{"formula": "gas-phase reaction Mg(NEt2)2 + H2O → Mg(NEt2)(OH) + HNEt2", "xc": "CCSD(T)//PBE0-D3(BJ)", "remark": "not checked against measurements", "reaction enthalpy at 298 K [kJ/mol]": -53.6}
{"formula": "gas-phase reaction CH3CH2I → C2H5 + I", "xc": "ωB97M-V//PBE0-D3(BJ)", "reaction enthalpy at 298 K [kJ/mol]": 221.3}
{"formula": "gas-phase reaction CH3N(CH3)CHO → CH3N(CH3)CO + H", "xc": "ωB97M(2)//PBE0-D3(BJ)", "remark": "not checked against measurements", "reaction enthalpy at 298 K [kJ/mol]": 393.8}
{"formula": "gas-phase reaction CH3C(O)CHCCH2 → CH2CCHCO + CH3", "xc": "RPBE//PBE0-D3(BJ)", "remark": "not checked against measurements", "reaction enthalpy at 298 K [kJ/mol]": 315.7}
{"formula": "gas-phase reaction HfCpCl3 + Si(NH2)4 → Hf(NH2)Cl3 + Si(NH2)3(cyclo[CHCHCHCHCH])", "case": "second reactant: a molecular model of an amino group; surface modeled: silicon nitride", "xc": "PBE0-D3(BJ)//ωB97X-D3(BJ)", "remark": "not checked against measurements", "reaction enthalpy at 298 K [kJ/mol]": 139.1}
{"formula": "the gas-phase reaction Ir(acac)(cod) → Ir(cod) + acac", "case": "acac: acetylacetonate, cod: 1,5-cyclooctadiene", "xc": "r2SCAN-D4//PBE0-D3(BJ)", "remark": "not checked against measurements", "reaction enthalpy at 298 K [kJ/mol]": 491.1}
{"formula": "gas-phase reaction Ta(CH3)3Cl2 → Ta(CH2)(CH3)Cl2 + CH4", "xc": "rev-vdW-DF2//PBE0-D3(BJ)", "remark": "not checked against measurements", "reaction enthalpy at 298 K [kJ/mol]": 52.2}
{"formula": "metathesis reaction RuCl4 + AlH3 → RuHCl3 + AlH2Cl in the gas phase", "xc": "r2SCAN-D4//ωB97X-D3(BJ)", "remark": "not checked against measurements; a ground state's spin is unsure", "reaction enthalpy at 298 K [kJ/mol]": -136.9}
{"formula": "the gas-phase silylation ScBr3 + SiH4 → Sc(SiH3)Br2 + HBr", "xc": "CCSD(T)//ωB97X-D3(BJ)", "remark": "not checked against measurements", "reaction enthalpy at 298 K [kJ/mol]": 225.9}
{"formula": "the gas-phase reaction Ge(iBu)4 → GeH(iBu)3 + Me2C=CH2", "xc": "ωB97M-V//PBE0-D3(BJ)", "remark": "not checked against measurements", "reaction enthalpy at 298 K [kJ/mol]": 101.9, "Gibbs energy of reaction at 298 K and 1 bar [kJ/mol]": 41, "Gibbs energy of reaction at 500 K and 1 bar [kJ/mol]": -2, "Gibbs energy of reaction at 700 K and 1 bar [kJ/mol]": -46}
{"formula": "gas-phase reaction TaH5 + H2S → TaH4(SH) + H2", "xc": "PBE0-D3(BJ)", "remark": "not checked against measurements", "reaction enthalpy at 298 K [kJ/mol]": -140.2, "reaction entropy at 298 K and 1 bar [J/(mol K)]": -28}
{"formula": "the gas-phase reaction GaCl2(NHiPr) → GaCl2(NH2) + propene", "xc": "PBE0-D3(BJ)", "remark": "not checked against measurements", "reaction enthalpy at 298 K [kJ/mol]": 78.6, "reaction entropy at 298 K and 1 bar [J/(mol K)]": 179}
{"formula": "gas-phase reaction SbH2(SH) → SbH + H2S", "xc": "r2SCAN-D4//PBE0-D3(BJ)", "remark": "not checked against measurements", "reaction enthalpy at 298 K [kJ/mol]": 128.9}
{"formula": "gas-phase reaction RuH2(PF3)4 → Ru(PF3)4 + H2", "xc": "optB88-vdW//PBE0-D3(BJ)", "remark": "not checked against measurements", "reaction enthalpy at 298 K [kJ/mol]": 129.2}
{"formula": "the gas-phase ligand exchange RuOF4 + BH3 → RuH(O)F3 + BH2F", "xc": "r2SCAN-D4//ωB97X-D3(BJ)", "remark": "not checked against measurements; a species has a lower, rearranged form", "reaction enthalpy at 298 K [kJ/mol]": -162.4}
{"formula": "the gas-phase reaction Zr(NEtMe)4 + H2S → Zr(NEtMe)3(SH) + HNEtMe", "xc": "ωB97M(2)//PBE0-D3(BJ)", "remark": "not checked against measurements", "reaction enthalpy at 298 K [kJ/mol]": -51.0}
{"formula": "gas-phase reaction Al(CH3)F2 → AlF2 + CH3", "xc": "ωB97M-V//PBE0-D3(BJ)", "remark": "not checked against measurements", "reaction enthalpy at 298 K [kJ/mol]": 366.4}
{"formula": "gas-phase reaction SiCl3N(C(CH3)(NCH(CH3)2))(CH(CH3)2) → SiCl3N(C(CH3)(NCHCH3))(CH(CH3)2) + CH3", "xc": "CCSD(T)//PBE0-D3(BJ)", "remark": "not checked against measurements", "reaction enthalpy at 298 K [kJ/mol]": 324.8}
{"formula": "gas-phase reaction HfCl4 + Si(OH)2(OSiH3)2 → Hf(OSi(OH)(OSiH3)2)Cl3 + HCl", "case": "second reactant: a molecular model of a geminal silanol; surface modeled: silica", "xc": "ωB97M-V//ωB97X-D3(BJ)", "remark": "not checked against measurements; the new group bends back onto the metal, which a surface may not allow", "reaction enthalpy at 298 K [kJ/mol]": -19.6, "Gibbs energy of reaction at 100 °C and 1 bar [kJ/mol]": -3.7, "Gibbs energy of reaction at 200 °C and 1 bar [kJ/mol]": 1.2, "Gibbs energy of reaction at 300 °C and 1 bar [kJ/mol]": 6.1, "Gibbs energy of reaction at 400 °C and 1 bar [kJ/mol]": 11.0}
{"formula": "gas-phase reaction PtF3 → PtF2 + F", "xc": "r2SCAN+rVV10//PBE0-D3(BJ)", "remark": "not checked against measurements; spin-orbit coupling is treated only roughly", "reaction enthalpy at 298 K [kJ/mol]": 237.6}
{"formula": "gas-phase reaction vtms → Si(CH2)(CH3)2 + C2H4", "case": "vtms: vinyltrimethylsilane, SiC5H12", "xc": "CCSD(T)//PBE0-D3(BJ)", "remark": "not checked against measurements", "reaction enthalpy at 298 K [kJ/mol]": 217.2}
{"formula": "the gas-phase reaction Rh(Me-amd)(CO)2 → Rh(Me-amd)(CO) + CO", "case": "Me-amd: N,N'-dimethylacetamidinate", "xc": "ωB97M(2)//PBE0-D3(BJ)", "remark": "not checked against measurements", "reaction enthalpy at 298 K [kJ/mol]": 221.9}
{"formula": "the gas-phase reaction Mg(OMe)2 + NH3 → Mg(NH2)(OMe) + MeOH", "xc": "CCSD(T)//PBE0-D3(BJ)", "remark": "not checked against measurements", "reaction enthalpy at 298 K [kJ/mol]": 59.7}
{"formula": "formation of BBr2SiH2Br from BBr3 and SiH2 via gas-phase insertion", "xc": "ωB97M-V//ωB97X-D3(BJ)", "reaction enthalpy at 298 K [kJ/mol]": -232.4, "Gibbs energy of reaction at 100 °C and 1 bar [kJ/mol]": -178.5, "Gibbs energy of reaction at 200 °C and 1 bar [kJ/mol]": -163.3, "Gibbs energy of reaction at 300 °C and 1 bar [kJ/mol]": -148.1, "Gibbs energy of reaction at 400 °C and 1 bar [kJ/mol]": -133.0}